crystal & symmetry & method & shear modulus [GPa] & Young's modulus [GPa] \\
\hline
Cs$_2$Hg$_2$CdGeTe$_6$ & C2/c, monoclinic & r2SCAN+rVV10 & 6 & 18 \\
AlGeBO$_5$ & Pnnm, orthorhombic & r²SCAN & 124 & 308 \\
Sr$_3$Fe$_3$NbSi$_2$O$_{14}$ & P321, trigonal & r2SCAN+U & 36 & 96 \\
full-Heusler Fe$_2$TiSb & - & r²SCAN & 92 & 230 \\